First-principles data

intermetallic V12Pt3Ga (space group Pmmm); r2SCAN; magnetic moment 0.00 μB per atom
intermetallic Mg6PtAu2 (space group P-62m); r2SCAN; elastic constant (C11) 107 GPa; elastic constant (C12) 56.6 GPa; elastic constant (C13) 64.6 GPa; elastic constant (C33) 84.1 GPa; elastic constant (C44) 43.1 GPa
intermetallic Cr3Ir (space group Pm-3n); r2SCAN (remark: metallic, and in good metals electrons carry most of the heat); bulk over shear modulus 1.58; longitudinal sound speed 5.32 km/s; transverse sound speed 3.11 km/s; mean sound speed 3.45 km/s; Debye temperature 436 K; minimum lattice thermal conductivity 1.2 W/(m K); vs lab value: Debye temperature = 449 K (A15)
Na5AuSb2 (sodium gold antimonide) (space group R-3m); r²SCAN+rVV10 shifted to the HSE06 gap; refractive index at 589 nm (across c) 3.08; refractive index at 589 nm (along c) 4.84
Cu2CoB2O6 (space group P21/c); r²SCAN+U; formation energy -1.74 eV per atom
Ba3B2Se6 (space group C2/m); r²SCAN+rVV10; electrons per atom (filled shells, Ba 5p) 6.0; band centre from the valence band top (filled shells, Ba 5p) -12.85 eV; electrons per atom (filled shells, B 2p) 2.3; electrons per atom (filled shells, Se 4p) 4.8; band centre from the valence band top (filled shells, Se 4p) -2.17 eV
SrCa4Ir (space group Immm); r2SCAN; resistivity times mean free path along worst axis 32.2 ×10⁻¹⁶ Ω m²
C18H28N2O2 (space group P-1); r²SCAN+rVV10; electrons per atom (filled shells, N 2p) 3.4; band centre from the valence band top (filled shells, N 2p) -4.72 eV
Rb2CrCl2F4 (space group I4/mmm); r²SCAN+U; nearest neighbours (Cr–F) 1.81 Å; nearest neighbours (Cr–Cl) 2.33 Å; nearest neighbours (Rb–F) 3.20 Å
Pd6AuTe (palladium gold telluride) (space group Fm-3m); r2SCAN; bulk modulus 162 GPa
La14CSb8O7 (space group P4bm); r²SCAN+rVV10; mean Bader basin volume (La) 22.8 Å³; mean Bader basin volume (C) 18.4 Å³; mean Bader basin volume (Sb) 47.0 Å³; mean Bader basin volume (O) 15.4 Å³
CsBa2PuO5 (cesium barium plutonium oxide) (space group Immm); r2SCAN; nearest neighbours (Pu–O) 2.13 Å; nearest neighbours (Ba–O) 2.61 Å; nearest neighbours (Cs–O) 3.34 Å